Calculations on SnHf3O8 in I-42m with r2SCAN+SOC yield a m_e* of 0.70 m_0.